GGA-PBEsol gives Y₂Au₂SO₃ (space group Pm, no. 6) an arithmetic mean of the Voigt and Reuss shear moduli of 22.87 GPa, a Young's modulus (Voigt–Reuss–Hill average) of 61.12 GPa, a highest phonon frequency at q = 0 for the cell used in the calculation of 564.6 cm-1, a Poisson's ratio from the Hill-averaged bulk and shear moduli of 0.336, a polycrystalline P-wave velocity of 3.458 km s⁻¹ and a polycrystalline shear wave velocity of 1.718 km s⁻¹.
rVV10 gives LaInSe₂ (space group R3m, no. 160) a V/N of 32.7 Å³ per atom.
HSE12 gives Sr₂Ir₂AlSi (space group P4mm, no. 99) (-4.5% (001) biaxial strain) (remark: without LO-TO splitting) a highest-frequency Γ mode without LO–TO splitting of 411 cm-1.
GGA-PBEsol gives NaBiHf₂O₆ (space group R3, no. 146) (+2% [112̄0] uniaxial strain) a calculated minimum direct energy gap of 3.240 eV.